DFT results

Within ωB97X-D3(BJ), gaseous TaH4⁻ (triplet, anion of: tantalum tetrahydride) is found to have a distance from central Ta to ligand H of 1.851 Å, a smallest angle subtended at tantalum by two bonded hydrogen atoms of 109 deg and a max. bond angle H-Ta-H of 110 deg.

the gas-phase ligand exchange Ta((CH3)3CN)(N(CH3)2)3 + AlH3 → TaH((CH3)3CN)(N(CH3)2)2 + AlH2(N(CH3)2) was studied in ωB97X-D3(BJ), where its newly formed Ta–H bond distance in product 1 equals 1.82 Å, its Mayer bond order of the first product's new tantalum–hydrogen bond equals 0.98, its Hirshfeld charge of Ta in the first product equals 0.59 e, its newly formed Al–N bond distance in product 2 equals 1.77 Å, its Mayer bond order of the new Al-N bond in the second product equals 1.20 and its charge on the aluminum centre in the second product by Hirshfeld partitioning equals 0.49 e.

Within ωB97X-D3(BJ), gaseous TaH2Cl3⁻ (doublet, anion of: trichlorodihydridotantalum) is found to have a distance from central Ta to ligand H of 1.772 Å, a min. Ta-Cl distance (centre to ligand) of 2.337 Å, a longest Ta(center)–Cl(ligand) distance of 2.405 Å, a smallest angle subtended at tantalum by two bonded chlorine atoms of 99 deg, a max. bond angle Cl-Ta-Cl of 163 deg and a min ∠Cl-Ta-H of 85 deg.

Within ωB97X-D3(BJ), gaseous TaHCl⁺ (triplet, cation of: chlorohydridotantalum) is found to have a d(Ta–H) of 1.732 Å, a d(Ta–Cl) of 2.175 Å and a θ(Cl–Ta–H) of 107 deg.

gaseous TaHCl2 (name: dichlorohydridotantalum) was studied in ωB97X-D3(BJ), where its d(Ta–H) equals 1.760 Å, its distance from central Ta to ligand Cl equals 2.280 Å, its Cl–Ta–Cl valence angle equals 140 deg and its θ(Cl–Ta–H) equals 110 deg.

gaseous TaHF2⁻ (doublet, anion of: difluorohydridotantalum) was studied in ωB97X-D3(BJ), where its d(Ta–H) equals 1.799 Å, its distance from central Ta to ligand F equals 1.907 Å, its F–Ta–F valence angle equals 147 deg, its min ∠F-Ta-H equals 106 deg and its widest angle at tantalum between Ta–F and Ta–H bonds equals 107 deg.

Within ωB97X-D3(BJ), the vapor-phase conversion of Ta(CH₃)₃Cl₂ and AlH₃ into TaH(CH₃)₂Cl₂ and AlH₂(CH₃) by exchange of ligands is found to have a newly formed Ta–H bond distance in product 1 of 1.75 Å, a Mayer bond order of the first product's new tantalum–hydrogen bond of 0.98, a Hirshfeld charge of Ta in the first product of 0.63 e, a newly formed Al–C bond distance in product 2 of 1.95 Å, a Mayer bond order of the new Al-C bond in the second product of 1.07 and a charge on the aluminum centre in the second product by Hirshfeld partitioning of 0.52 e.

gaseous TaH2F2⁺ (singlet, cation of: difluorodihydridotantalum) was studied in ωB97X-D3(BJ), where its distance from central Ta to ligand H equals 1.735 Å, its distance from central Ta to ligand F equals 1.795 Å, its F–Ta–F valence angle equals 115 deg, its θ(F–Ta–H) equals 108 deg and its H–Ta–H valence angle equals 111 deg.

gaseous TaHBr4 was studied in PBE0-D3(BJ), where its Ta-H bond length (central atom to ligand) equals 1.719 Å, its shortest centre–ligand Ta–Br bond length equals 2.409 Å, its maximum Ta-Br distance between the central atom and its ligands equals 2.439 Å, its intrinsic atomic orbital (IAO) charge of the central Ta atom equals 1.04 e and its net Bader charge on the Ta center equals 2.25 e.